1. beta-Ga2O3 in C2/m, Li on Ga's site next to Ti on Ga's site, charge +1, spin 1, on the Ga site with 4 O at a mean 1.84 Å and the Ga site with 6 O at a mean 2.00 Å, about C1 symmetry, nucleus: Ga with 4 O at 1.82 to 1.89 Å, 1.89 Å from the atom with the most spin: DD-PBE0 on HSE06 geometries (remark: the sign means little, as η is near 1) ⁶⁹Ga quadrupole coupling constant 24.3 MHz
2. β-Si3N4(0001) with NH2 and NH coverages of 6.0 and 6.0 nm⁻², band of the Si-N stretch of NH2 bonded to Hf and Si (mixed with the motion of the slab's own bonds; symmetric Si-N stretch of N bonded to Hf and two Si; 5 modes per cell) at the reacting site after the step N-HfCl2(NH2)* + NH3 → N-HfCl(NH2)2* + HCl (earlier: HfCl4 binds at N-H and loses Cl as HCl, then NH3 replaces the grafted group's Cl with NH2, releasing HCl), cell area 1.5 nm²: PBEsol (remark: such values missed their lab check in r2SCAN+rVV10; the product may have lower forms; less sure, as it couples to atoms that were held) mean harmonic wavenumber weighted by IR intensity 803 1/cm
3. hydroxylated α-Al2O3(0001) slab bearing 5.1 terminal and 5.1 bridged OH per square nanometer of surface, band of the bend of OH bonded to three Al (mixed with the antisymmetric Al-O stretch of OH bonded to three Al; the lower in wavenumber of 2 such; 7 modes per cell), cell area 1.4 nm²: r²SCAN+rVV10 (remark: such values missed their lab check in r2SCAN+rVV10) harmonic vibrational frequency of the band's lowest mode 695 1/cm, harmonic wave number of the uppermost mode in the band 744 1/cm
4. (2×1) Si0.5Ge0.5(100) with one chlorine atom chemisorbed on each atom of the surface dimers, etch step H(g) → H (on the site's neighbour Ge), with the surface's Si-Ge parted (the first reaction of H• near the Si-Ge back bond of (*Ge)2SiCl2; once the site has reacted with 1 Cl2), near the site: one Ge that starts bonded to Si at 2.37, Si at 2.39, Si at 2.42 and Ge at 2.47 Å, 1.22 nm² cell: HSE06-D3(BJ)//r²SCAN+rVV10 (remark: includes the strain of a crowded layer; its k-points omit Γ, so the gap may be too wide; one random arrangement of the alloy; the saddle may be that of another motion) calculated gap between the highest occupied and lowest unoccupied levels of the thin slab at the TS, including surface states 1.89 eV
5. MoP in P-6m2, Ga migration by the vacancy mechanism, on Mo's site, paired with a vacancy of Mo, rich limits set by the pure elements or spontaneous vacancies, ignoring other compounds: RPBE on r²SCAN geometries (remark: the same calculation in r2SCAN missed its lab check; a structure wasn't relaxed in its final electronic state; diffusion in real samples may be far faster) activation energy of diffusion with equilibrium vacancies, Mo-rich 5.18 eV, activation energy of diffusion with equilibrium vacancies, P-rich 3.92 eV
6. adlayer of Cp on Al/Cu-terminated η2-CuAl(001) (axes b < c < a), surface cell area 1.23 nm²: rev-vdW-DF2 work function at a coverage of 3.2 per nm² 4.07 eV, Bader net charge per adsorbed species (mean) at 3.2/nm² -0.68 e, work function at a coverage of 4.1 per nm² 4.33 eV, Bader net charge per adsorbed species (mean) at 4.1/nm² -0.70 e, work function at a coverage of 4.9 per nm² 4.27 eV, Bader net charge per adsorbed species (mean) at 4.9/nm² -0.71 e
7. HfO2 in Pca21, pair made of substitutional strontium on the hafnium site and substitutional carbon on the oxygen site (Sr_Hf–C_O), minimum-energy configuration at every charge state: HSE06 (remark: not checked against measurements) ΔV_rel (q = -1, E_F = E_V) 16.8 Å3, relaxation volume in charge state -1 with the Fermi level at the conduction band minimum 15.4 Å3
8. the aqueous cleavage of the Ge-Si bond of GeH(OH)2-SiH3 (a cluster model of SiGe) by OH⁻ with N(CH3)4⁺, 3 further explicit waters, etchant at 1 mol/L, its parts already together, associative path: r²SCAN-D4/SMD//B3LYP-D4 (remark: this method missed its lab check) ΔG_PC relative to isolated reactants (T = 25 °C) -25.2 kJ/mol
9. amorphous Ga-Zn-O with Ga:Zn = 2:1, O atom (bonded to 3 Ga; 2.53 Å from the defect) at an O vacancy holding two H (charge 0; as two H on metals; the missing O was bonded to 3 Ga; nearest metals Ga at 1.8 Å, Ga at 2.1 Å, Ga at 2.2 Å, Zn at 3.4 Å and Ga at 3.5 Å): r2SCAN (remark: not checked against measurements; a learned potential made the glass; with the core hole its sign may differ) ΔE_B(O 1s, initial state) with respect to the pristine-film O average 0.70 eV, O 1s binding energy shift without final-state effects, relative to the same atom in the absence of the defect -0.04 eV
10. amorphous Ga-Zn-O with Ga:Zn = 1:1, Zn atom (bonded to 4 O; 2.51 Å from the defect) at an O vacancy (charge +2; the missing O was bonded to 2 Ga and 1 Zn; nearest metals Ga at 1.8 Å, Zn at 2.5 Å, Ga at 2.6 Å, Ga at 2.7 Å and Ga at 3.4 Å): HSE06 on r²SCAN geometries (remark: such values missed their lab check; a learned potential made the glass; includes a lasting rearrangement of the glass) ⁶⁷Zn quadrupolar coupling constant C_Q -24.4 MHz
11. amorphous Ga-Zn oxide (Ga:Zn = 1:5), Ga atom (bonded to 4 O; 3.12 Å from the defect) at an O vacancy (charge 0; the missing O was bonded to 1 Ga and 2 Zn; nearest metals Ga at 1.5 Å, Zn at 1.5 Å, Zn at 1.8 Å, Ga at 3.1 Å and Zn at 3.2 Å): r2SCAN (remark: such values missed their lab check; a learned potential made the glass) ⁷¹Ga C_Q -10.6 MHz, quadrupolar asymmetry parameter η_Q 0.62
12. SnO2:I (P42/mnm, 3.12% of the O sublattice, [I] = 1.7×10²¹ cm⁻³), neutral dopants in periodic images, cell of undoped host at r2SCAN, C_s, no SOC: HSE06 on r²SCAN geometries (remark: this method missed its lab check; the host is distorted throughout the cell; another form is close in energy, and other methods may prefer it) calculated doping-induced change in the separation of the host-like conduction and valence band edges 0.090 eV
13. O vacancy near the amorphous Y2O3/amorphous SiO2 interface, interface 1, depth 4.3 Å into a-SiO2, 2 silicon neighbors: HSE06 (remark: one site in one model) spin-only total magnetic moment of the supercell, charge state +1 1 μB, shortest Si-Si distance across the vacancy in charge state +1 3.85 Å, Hirshfeld spin on the main spin-bearing atom, Si, q = +1 0.65 μB
14. Ti in P63/mmc, Zn substituting for Ti at the I2 intrinsic stacking fault on (0001): r2SCAN (remark: this method missed its lab check; this method probably overstates the magnetism) change in fault energy per 1% of sites, estimated for a dilute random solid solution -16.4 mJ/m²
15. α-cristobalite SiO2(101) with 4.9 single silanols per nm², reaction O-Y(C5H5)2* + H2O → O-Y(C5H5)(OH)* + CpH (co-reactant's ligand exchange; following O-H* + YCp3 → O-Y(C5H5)2* + CpH; the grafted Y is bonded to one O and one OH of the surface), 1.63 nm² cell: r²SCAN+rVV10 vibrational zero-point contribution to the energy barrier from the adsorbed state -0.13 eV, vibrational zero-point contribution to the saddle-point energy relative to the reactants at infinite separation -0.05 eV, ZPE contribution to ΔE_rxn (separated products relative to separated reactants) 0.00 eV
16. zinc-blende GaP in F-43m, interstitial nickel diffusion, path: the lowest for long-range travel, charge 0: HSE06 (remark: not checked against measurements) lowest principal value of the elastic dipole difference, saddle point minus orientation-averaged ground state (positive = expansive) -2.5 eV, middle eigenvalue of ΔP = P_saddle − ⟨P_ground state⟩, with ⟨ ⟩ the average over orientations (positive for lattice expansion) -0.1 eV, maximum eigenvalue of the elastic dipole difference P_saddle − ⟨P_gs⟩, with ⟨ ⟩ the average over orientations (positive = expansive) 0.7 eV
17. otherwise adsorbate-free GaAs(110) surface, reaction CH3* + H* → CH4(g) (recombinative desorption) at two bonded surface atoms (Al-CH3 and As-H), 1.35 nm² surface cell: RPBE//r²SCAN+rVV10 (remark: r2SCAN+rVV10 missed its lab check on barriers; a higher saddle may lie on the way) forward activation energy 1.37 eV, reverse activation energy from the adsorbed products 1.61 eV
18. Si–O bond cleavage in SiF3-OGa(OH)2(H2O) (gallium silicate cluster model) by OH⁻ in aqueous solution, associative pathway, 3 additional explicit waters, etchant concentration 1 mol/L: r²SCAN-D4/SMD//B3LYP-D4 (remark: this method missed its lab check; the vibrations don't confirm a saddle; includes the metal's uptake of water; the metal may hold too few waters; forms with a further bridge, which can be much lower, were left out) free energy of the fourth transition state (Si–O bond breaking with hydrogen transfer) with respect to the isolated reactants at 25 °C -44.6 kJ/mol
19. anatase TiO2(001) hydroxylated to 4.7 terminal OH groups/nm², surface O atom (bonded to H and Ti, and to Al of the adsorbate; donating an H bond to O; level with the adsorbate-free surface's top heavy atom) beside intact adsorbed AlMe2Cl, at a coverage of 0.78/nm²: r²SCAN ΔSCF on r²SCAN+rVV10 geometries (remark: its lab check passed, but had no case like this; the real surface's full reconstruction is left out; at best metastable, as a reacted form is lower) O 1s BE (vs. E_vac of the adsorbate-free surface, one-point calibration to experiment) 537.02 eV, ΔE_B(O 1s) relative to the substrate line 1.37 eV, initial-state contribution to the O 1s core-level shift relative to the substrate peak 0.18 eV, O 1s final-state shift vs. the substrate line 1.19 eV
20. amorphous In-Zn-O with In:Zn = 1:1, 13 O atoms (those within 4 Å of the defect) at an O vacancy holding one H (charge +1; as H on metal; the missing O was bonded to 1 In and 2 Zn; nearest metals Zn at 1.7 Å, Zn at 1.9 Å, In at 2.2 Å, Zn at 3.3 Å and Zn at 3.5 Å): r2SCAN (remark: not checked against measurements; a learned potential made the glass; without the cell's charged background, about 0.2 eV higher per unit of positive charge) average initial-state O 1s core-level binding energy shift relative to the same atoms in the defect-free structure 0.18 eV
21. Si–Si bond rupture in aqueous medium with OH⁻ as the etching species (silicon represented by the cluster SiF3–SiH2F), associative pathway, 3 additional explicit waters, etchant concentration 1 mol/L: ωB97M-V/SMD//B3LYP-D4 (remark: this method missed its lab check; no saddle was found, so a constrained structure stands in for it) Gibbs free energy change at 25 °C from the separated reactants to transition state 1 (Si-O bond-forming step) 25.3 kJ/mol
22. aqueous cleavage of the Si-O bond of Si(OH)3-OAs(OH)2 (a cluster model of arsenic-doped oxide) by OH⁻ with N(CH3)4⁺, reactants plus 3 explicit H2O, preformed etchant complex conc. 1 M, associative mechanism: PBE0-D3(BJ)/SMD//B3LYP-D4 (remark: this method missed its lab check; the change with temperature is unreliable) common logarithm of the transition-state theory (TST) rate per bond per second with 1 molar pre-associated etchant at 80 °C 5.6
23. HfZrO4 in Pc, pair made of substitutional yttrium on the zirconium site and substitutional titanium on the hafnium site (Y_Zr–Ti_Hf), polar orthorhombic phase, Hf and Zr in alternate (001) planes, charge 0, spin 1/2, about C1 symmetry, nucleus: Y with 8 O at 2.16 to 3.02 Å, part of the defect, 2.38 Å from the atom with the most spin: HSE06 (remark: hardly checked against measurements for such a metal; a lower, rearranged state exists; the isotropic part lacks core polarization) A_iso(⁸⁹Y) 0.66 MHz, Y-89 axial HFCC b (A∥ = a_iso + 2b) -0.46 MHz
24. amorphous 4:1:1 indium-gallium-zinc oxide, O atom (bonded to 3 In and 1 Zn; 3.53 Å from the defect) at interstitial H (charge -1; as H on metal; nearest metals Zn at 1.6 Å, In at 1.9 Å, Ga at 2.8 Å, In at 2.9 Å and Ga at 3.0 Å): LAK on r²SCAN geometries (remark: such values missed their lab check; a learned potential made the glass; usually not the lowest form at this charge; includes a lasting rearrangement of the glass) ¹⁷O QCC (C_Q) -2.10 MHz
25. clean rutile SnO2 (110) surface, ordered monolayer of the phosphonic acid C2H7O3P (R-PO(OH)2 → RPO3H* + H*, R = ethyl, H* on a surface anion), coverage 3.11 molecules nm⁻², 2 per surface cell: BEEF-vdW on rev-vdW-DF2 geometries (remark: this kind of calculation missed its lab check; sensitive to the slab's thickness; such changes were mostly too negative; a proton has passed between the heads, so the equation gives their average form) work function shift ΔΦ on coating (vacuum-level step, excluding band bending) -1.50 eV
26. W3 cluster adsorbed on clean RuAl(110), most stable structure located, not reacted with the substrate: RPBE (remark: the same calculation in r2SCAN+rVV10 missed its lab check) energy per atom to break the cluster up completely into isolated adatoms on the surface 0.25 eV, energy required to detach a single atom from the cluster onto the bare surface as an isolated adatom 0.35 eV, ΔE per atom relative to bulk metal 1.70 eV, cluster binding energy per atom with respect to atoms in vacuum (> 0 if bound) 5.95 eV
27. CHOH adsorbed on Rh(111) precovered with 1.3 (Cp) per nm², 1.57 nm² cell: rev-vdW-DF2 q_Bader(ads) -0.14 e, adsorbate-induced work function change 0.05 eV, highest harmonic wavenumber of the adsorbate 3275 1/cm
28. h-BN, pair made of substitutional oxygen on the nitrogen site and substitutional oxygen on the nitrogen site (O_N–O_N), at the measured lattice, charge -1, spin 1/2, about C1 symmetry, nucleus: B with 3 N at 1.44 to 1.45 Å, 2.3 Å from the atom with the most spin: DD-PBE0 on HSE06 geometries a_iso(¹¹B) 7.37 MHz, ¹¹B anisotropic hyperfine constant b (A∥ = a + 2b) 1.58 MHz, e²qQ/h for ¹¹B 3.71 MHz, Voronoi atomic spin population ρ 0.024 electrons
29. diamond-cubic Ge in Fd-3m, Ga on Ge's site next to N on Ge's site, at the measured lattice, charge -1, spin 1/2, about C3v symmetry, nucleus: Ge with 1 N at 2.08 Å and 3 Ge at 2.50 Å, with the most spin, mean of 3 alike: PBEsol on HSE06 geometries (remark: the cell is far too small for this state; sensitive to the k-mesh) Voronoi atomic spin population ρ 0.052 electrons
30. zinc-blende SiC, pair made of a silicon-site vacancy and substitutional nitrogen on the carbon site (V_Si–N_C), minimum-energy configuration at every charge state: DD-r²SCAN (remark: the spin is unsure; not checked against measurements) ΔV_rel (q = -1, E_F = E_V) -0.3 Å3, relaxation volume in charge state -1 with the Fermi level at the conduction band minimum 0.0 Å3, formation energy shift per percent of tensile biaxial (001) strain, q = -1, at E_F = E_V 5 meV/%, strain derivative of the defect formation energy for uniaxial stress along [110] (tensile strain positive), charge state -1, E_F at the VBM, minimum over defect orientations -31 meV/%, formation energy change per unit tensile strain under [110] uniaxial stress, highest value over orientations, q = -1, E_F at the valence band maximum 37 meV/%
31. SiH2I2(ads) → SiH2I(ads) + I(ads) on TaSi2(10-12) (Si termination, Br precoverage 7.9 nm⁻²), surface cell area 1.53 nm²: r²SCAN+rVV10//rev-vdW-DF2 (remark: the same calculation in rev-vdW-DF2 missed its lab check on clean surfaces' barriers; the layer has a lower arrangement that the search missed; the surface itself rearranges; the layer rearranges into a higher form than its reference, and a lower one may exist; may include a further rebuilding of the surface; only an estimate, as no saddle converged) E_TS − E(gas-phase reactant) 2.38 eV
32. WSi2 in I4/mmm, palladium diffusing by the vacancy mechanism, W-site substitutional–vacancy pair, vacancy also on the W site: r2SCAN (remark: not checked against measurements; an upper bound; activation energies built on it missed their lab check) migration energy in the (001) plane 6.91 eV, upper bound on the barrier to 3D long-range migration, E_m 7.83 eV, highest transition-state energy among the impurity hops, referenced to the ground-state impurity–vacancy complex 3.10 eV